Computed values

According to r2SCAN meta-GGA, a Sn-for-C substitution in 3C-SiC [#216] (remark: this charge state isn't settled) has a nearest-neighbor Sn-Si distance (charge state +3) of 2.37 angstrom, an off-centre displacement of the Sn atom at charge +3 of 0.01 angstrom, a nearest-neighbor Sn-Si distance (charge state +2) of 2.32 angstrom and an off-centre displacement of the Sn atom at charge +2 of 0.03 angstrom.